First-principles data

B2GP-PLYP-D3(BJ)//ωB97X-D3(BJ) run on gas-phase ion-pair formation e⁻ + BMe2Cl → BMe2⁺ + Cl⁻ + e⁻ (remark: not checked against measurements) finished: 0 K thermochemical threshold energy = 7.77 eV
CCSD(T)//ωB97X-D3(BJ) run on gas-phase dissociative electron attachment e⁻ + ZnEtCl → ZnEt + Cl⁻ (remark: not checked against measurements) finished: 0 K thermochemical threshold energy = 1.17 eV
r2SCAN-D4//ωB97X-D3(BJ) run on gas-phase electron-impact dissociative ionization e + MoCl₃ → MoCl₂⁺ + Cl + 2e (remark: not checked against measurements) finished: 0 K thermochemical threshold energy = 12.57 eV
ωB97M-V//ωB97X-D3(BJ) run on reaction FeH(CO)(g) + e⁻ → FeH⁻(g) + CO⁺(g) + e⁻ (remark: not checked against measurements) finished: 0 K thermochemical threshold energy = 14.64 eV
B2GP-PLYP-D3(BJ)//ωB97X-D3(BJ) run on gas-phase ion-pair formation e⁻ + TiCl3(OEt) → TiCl2(OEt)⁺ + Cl⁻ + e⁻ (remark: not checked against measurements) finished: 0 K thermochemical threshold energy = 8.48 eV
PBE0-D3(BJ)//ωB97X-D3(BJ) run on loss of H⁻ from RhH(PF₃)₄ on gas-phase electron attachment to leave neutral Rh(PF₃)₄ (remark: not checked against measurements) finished: 0 K thermochemical threshold energy = 2.51 eV
PBE0-D3(BJ)//ωB97X-D3(BJ) run on the gas-phase dissociative ionization e⁻ + SiF3(NEtMe) → SiF2(NEtMe) + F⁺ + 2 e⁻ (remark: not checked against measurements) finished: 0 K thermochemical threshold energy = 24.14 eV
B2GP-PLYP-D3(BJ)//ωB97X-D3(BJ) run on the gas-phase dissociative ionization e⁻ + SnH3(NHtBu) → SnH2(NHtBu)⁺ + H + 2 e⁻ (remark: not checked against measurements) finished: 0 K thermochemical threshold energy = 9.43 eV